- Ti2Al3C4 (space group P63/mmc), (0001) surface: r²SCAN (remark: on the Al side of (0001), next to Al, C and Ti) final-state energy for N$_{2}$ dissociation onto adjacent sites (r2SCAN) 0.21 eV